Simulation summary

| compound | symmetry | system | functional | remark | result |
|---|---|---|---|---|---|
| reaction Rh(cyclo[CCH2CH2CHCHCH2CH2CH])* → Rh* + cyclo[CCH2CH2CHCHCH2CH2CH]* on Rh(211) precovered with 15.0 O per nm² | - | 1.07 nm² surface supercell | harmonic transition-state theory on rev-vdW-DF2 | this method missed its lab check on clean surfaces' barriers; the surface itself rearranges; the layer rearranges into a higher form than its reference, and a lower one may exist; the search may have missed a lower arrangement of the layer; a lower path may have been missed; only an estimate, as no saddle converged | log10 of the reverse rate constant in s⁻¹ at 300 °C, per site at unit coverages 4.0 |
| BN | F-43m, no. 216 | Ti dopant on a B site, global-minimum configuration found for each charge state | DD-r²SCAN | not checked against measurements | relaxation volume in charge state +1 with the Fermi level at the valence band maximum 11.3 Å³; relaxation volume ΔV_rel of the +1 charge state, Fermi energy at the conduction band edge 11.9 Å³; sensitivity of the defect formation energy to biaxial tensile strain in the (001) plane, charge state +1, electron chemical potential at the VBM -453 meV/%; strain sensitivity of the charged-state formation energy at the VBM, q = +1, uniaxial tensile stress along [110], signed per unit tensile strain -228 meV/% |
| amorphous Ga-Zn oxide (Ga:Zn = 1:2) | - | O atom (neighbours Ga at 1.86 Å (which has 4 O), Zn at 2.01 Å (3 O), Zn at 2.05 Å (4 O), Zn at 2.15 Å (4 O); 2.57 Å from the defect) at an O vacancy with one H 3.9 Å away (charge -1; as H on metal; the missing O was bonded to 1 Ga and 3 Zn; the metals nearest to the vacant site are Zn at 1.5 Å, Zn at 1.6 Å, Zn at 1.8 Å, Zn at 2.0 Å and Zn at 3.3 Å) | LAK ΔSCF on r²SCAN geometries | not checked against measurements; a learned potential made the glass; metals trap two of the electrons, and in HSE06 such forms are almost never as stable as charge +1; without the cell's charged background, about 0.2 eV higher per unit of positive charge | XPS chemical shift ΔEb of the O 1s level relative to its mean in the defect-free film 0.14 eV |
| pristine Ru(0001) | - | band of the skeletal bend at CH bonded to two C and Ru (mixed with the Ru-C stretch of CH bonded to two C and Ru; the lower in wavenumber of 2 such; 2 modes per cell) at the reacting site before the step C5H5* + H* → CpH (earlier: CpH dissociates at a bond to H), 1.0 nm² supercell | r²SCAN+rVV10 | such values missed their lab check in r2SCAN+rVV10 | harmonic wave number of the lowest-energy mode in the band 598 1/cm; highest harmonic frequency in the band 613 1/cm |
| α-cristobalite SiO2(101) with a single-silanol density of 4.9 nm⁻² | - | band of the antisymmetric C-H stretch of CH3 bonded to O (4 modes per cell) at the reacting site after the step O-Hf(OMe)3* + H2O → O-Hf(OH)(OMe)2* + MeOH (earlier: Hf(OMe)4 monomer binds at O-H and loses OMe as MeOH), 1.6 nm² supercell | GGA-PBEsol | not checked against measurements; the product may have lower forms; rough, from few k-points | IR band intensity per simulation cell (sum over both field directions parallel to the surface) 62 km/mol |
| the aqueous oxidation of the Si-H bond of SiH(SiH3)F-H (a cluster model of silicon) by HO2⁻ | - | 3 further explicit waters, etchant at 1 mol/L, multistep oxidation | ωB97M-V/SMD//B3LYP-D4 | this method missed its lab check; probably too high, as this functional overestimates saddles with a long O-O bond | Gibbs free energy barrier at 25 °C (largest rise from the reactants or any preceding minimum) 72.3 kJ mol⁻¹; decadic logarithm of the Eyring–Polanyi rate per bond in s⁻¹ at 25 °C with etchant at 1 mol dm⁻³ 0.1; log_10 of the per-bond second-order Eyring rate constant (M⁻¹ s⁻¹) at 25 °C in the dilute limit 6.0 |
| adsorbate-free NiAl(110) | - | ordered monolayer of the phosphonic acid C11H25O3P (R-PO(OH)2 → RPO3H* + ½ H2, R = undecyl) | BEEF-vdW on rev-vdW-DF2 geometries | not checked against measurements; a small difference, which magnifies errors | differential reaction energy per molecule from 3.46 to 4.33 molecules/nm² (negative = favorable) -3.1 eV |
| amorphous HfO2 with 6.7 F per nm² | - | ligand transfer F* + Sn(acac)2 → acac* + SnF(acac), which hands acac to a top Hf atom (originally bonded to 5 F and 1 O), 1.19 nm² cell | rev-vdW-DF2//r²SCAN+rVV10 | r2SCAN+rVV10 missed its lab check on barriers; a higher saddle may lie on the way; a lower path may exist; one patch of a glass that a learned potential made; the saddle may be that of another motion; the surface is metastable, as it has a lower form | E(TS) − E(adsorbed state) 0.60 eV; transition state energy with respect to the separated reactants -0.81 eV; ETS − E_intermediate for the reverse step 0.53 eV |